Simulation summary

Q: What does r2SCAN+U shifted to the HSE06 gap give for rhombohedral Ca3Ni3PdO8 in R-3m?
A: The refractive index at long wavelengths is 2.12, the electronic permittivity is 4.49, the refractive index at 589 nm is 2.20, the birefringence at long wavelengths is 0.085, the birefringence at 589 nm is 0.104 and the Abbe number is 18.

Q: What does r2SCAN shifted to the HSE06 gap give for rhombohedral RbNa2BiF6 in R3?
A: The refractive index at long wavelengths is 1.52, the electronic permittivity is 2.32, the refractive index at 589 nm is 1.54, the birefringence at long wavelengths is 0.020, the birefringence at 589 nm is 0.022 and the Abbe number is 47.

Q: What does r2SCAN shifted to the HSE06 gap give for durangite (NaAl(AsO4)F)?
A: The refractive index at long wavelengths is 1.63, the electronic permittivity is 2.65, the refractive index at 589 nm is 1.64, the birefringence at long wavelengths is 0.026, the birefringence at 589 nm is 0.027 and the Abbe number is 68.
When it is measured, the refractive index is 1.673 (durangite, at 589 nm) and the size of the birefringence is 0.05 (durangite, single crystal, at 589 nm).

Q: What does r2SCAN+U+rVV10 shifted to the HSE06 gap give for trigonal TlZnCrCl6 in P312?
A: The refractive index at long wavelengths is 1.91, the electronic permittivity is 3.65, the refractive index at 589 nm is 1.97, the birefringence at long wavelengths is 0.019, the birefringence at 589 nm is 0.024 and the Abbe number is 19.

Q: What does r2SCAN+U shifted to the HSE06 gap give for triclinic TiV15O24 in P1?
A: The refractive index at long wavelengths is 2.75, the electronic permittivity is 7.57, the refractive index at 589 nm is 2.90, the birefringence at long wavelengths is 0.222, the birefringence at 589 nm is 0.708 and the onset of direct absorption at 1 per μm is 1.24 eV.

Q: What does r2SCAN+rVV10 shifted to the HSE06 gap give for CuSc5Te8 in F-43m?
A: The refractive index at long wavelengths is 3.06, the electronic permittivity is 9.35, the refractive index at 589 nm is 4.17, the onset of direct absorption at 1 per μm is 1.80 eV, the computed onset above band gap is 0.60 eV and the onset of direct absorption at 10 per μm is 2.21 eV.

Task: estimate the r2SCAN+rVV10 shifted to the HSE06 gap result for GdHBrCl in P-3m1.
Answer: refractive index at long wavelengths 1.98, electronic permittivity 3.93, refractive index at 589 nm 2.02, birefringence at long wavelengths 0.087, birefringence at 589 nm 0.097 and Abbe number 34

Task: estimate the r2SCAN shifted to the HSE06 gap result for rhombohedral Eu3Zn2Sb3O14 in R-3m.
Answer: refractive index at long wavelengths 1.95, electronic permittivity 3.82, refractive index at 589 nm 2.01, birefringence at long wavelengths 0.001, birefringence at 589 nm 0.007 and Abbe number 21

Task: estimate the r2SCAN+U shifted to the HSE06 gap result for triclinic TiSn2V3(PO4)6 in P1.
Answer: refractive index at long wavelengths 1.92, electronic permittivity 3.67, refractive index at 589 nm 1.33, birefringence at long wavelengths 0.112, birefringence at 589 nm 0.710 and onset of direct absorption at 1 per μm 1.88 eV

Task: estimate the r2SCAN shifted to the HSE06 gap result for orthorhombic CsBaErO3 in Cmcm.
Answer: refractive index at long wavelengths 1.85, electronic permittivity 3.42, refractive index at 589 nm 1.89, birefringence at long wavelengths 0.039, birefringence at 589 nm 0.042 and Abbe number 34

Q: What does r2SCAN+rVV10 shifted to the HSE06 gap give for Cs2PbPdCl6 in Fm-3m?
A: The refractive index at long wavelengths is 2.42, the electronic permittivity is 5.84, the refractive index at 589 nm is 3.43, the onset of direct absorption at 1 per μm is 1.59 eV, the computed onset above band gap is 0.03 eV and the onset of direct absorption at 10 per μm is 1.83 eV.

Task: estimate the r2SCAN+rVV10 shifted to the HSE06 gap result for C5H6O2 in P212121.
Answer: refractive index at long wavelengths 1.74, electronic permittivity 3.02, refractive index at 589 nm 1.79, birefringence at long wavelengths 0.183, birefringence at 589 nm 0.231 and Abbe number 19

Q: What does r2SCAN+rVV10 shifted to the HSE06 gap give for rhombohedral Ra2NF in R-3m?
A: The refractive index at long wavelengths is 2.26, the electronic permittivity is 5.10, the refractive index at 589 nm is 2.50, the birefringence at long wavelengths is 0.001, the birefringence at 589 nm is 0.077 and the onset of direct absorption at 1 per μm is 2.02 eV.

Q: What does r2SCAN+rVV10 shifted to the HSE06 gap give for monoclinic Sr6S5 in C2/m?
A: The refractive index at long wavelengths is 2.43, the electronic permittivity is 5.89, the refractive index at 589 nm is 2.16, the birefringence at long wavelengths is 0.013, the birefringence at 589 nm is 0.449 and the onset of direct absorption at 1 per μm is 0.92 eV.

Q: What does r2SCAN+rVV10 shifted to the HSE06 gap give for rhombohedral Tl4Y3NpSe8 in R-3m?
A: The refractive index at long wavelengths is 2.72, the electronic permittivity is 7.41, the refractive index at 589 nm is 3.04, the birefringence at long wavelengths is 0.008, the birefringence at 589 nm is 0.117 and the onset of direct absorption at 1 per μm is 1.93 eV.

Task: estimate the r2SCAN shifted to the HSE06 gap result for delafossite CuTaN2 in R-3m.
Answer: refractive index at long wavelengths 3.33, electronic permittivity 11.1, refractive index at 589 nm 4.20, birefringence at long wavelengths 0.254, birefringence at 589 nm 0.641 and onset of direct absorption at 1 per μm 1.75 eV

Q: What does r2SCAN+rVV10 shifted to the HSE06 gap give for orthorhombic Na4Ra3P4 in Immm?
A: The refractive index at long wavelengths is 2.71, the electronic permittivity is 7.35, the refractive index at 589 nm is 3.05, the birefringence at long wavelengths is 0.133, the birefringence at 589 nm is 0.183 and the onset of direct absorption at 1 per μm is 1.59 eV.

Task: estimate the r2SCAN+U shifted to the HSE06 gap result for rhombohedral Co2Ti3Nb(PO4)6 in R3.
Answer: refractive index at long wavelengths 2.01, electronic permittivity 4.03, refractive index at 589 nm 1.64, birefringence at long wavelengths 0.495, birefringence at 589 nm 0.688 and onset of direct absorption at 1 per μm 1.50 eV

Q: What does r2SCAN+rVV10 shifted to the HSE06 gap give for trigonal CsRbPb2As2 in P3m1?
A: The refractive index at long wavelengths is 3.27, the electronic permittivity is 10.7, the refractive index at 589 nm is 3.62, the birefringence at long wavelengths is 0.442, the birefringence at 589 nm is 1.057 and the onset of direct absorption at 1 per μm is 0.87 eV.

Q: What does r2SCAN shifted to the HSE06 gap give for CsIr(SO4)2 in C2/m?
A: The refractive index at long wavelengths is 1.72, the electronic permittivity is 2.95, the refractive index at 589 nm is 1.74, the birefringence at long wavelengths is 0.021, the birefringence at 589 nm is 0.026 and the Abbe number is 45.

Task: estimate the r2SCAN shifted to the HSE06 gap result for rhombohedral iridium(III) sulfate in R-3.
Answer: refractive index at long wavelengths 1.88, electronic permittivity 3.52, refractive index at 589 nm 1.92, birefringence at long wavelengths 0.010, birefringence at 589 nm 0.012 and Abbe number 26

Task: estimate the r2SCAN+rVV10 shifted to the HSE06 gap result for orthorhombic Rb2Na2ZrTe4 in C222.
Answer: refractive index at long wavelengths 2.17, electronic permittivity 4.71, refractive index at 589 nm 2.40, birefringence at long wavelengths 0.111, birefringence at 589 nm 0.168 and onset of direct absorption at 1 per μm 2.57 eV

Task: estimate the r2SCAN+U shifted to the HSE06 gap result for MoP4O12 in C2/c.
Answer: refractive index at long wavelengths 1.76, electronic permittivity 3.08, refractive index at 589 nm 1.83, birefringence at long wavelengths 0.146, birefringence at 589 nm 0.257 and onset of direct absorption at 1 per μm 2.58 eV

Task: estimate the r2SCAN+rVV10 shifted to the HSE06 gap result for Tl2SrCdCl6 in R-3.
Answer: refractive index at long wavelengths 1.86, electronic permittivity 3.44, refractive index at 589 nm 1.90, birefringence at long wavelengths 0.029, birefringence at 589 nm 0.031 and Abbe number 29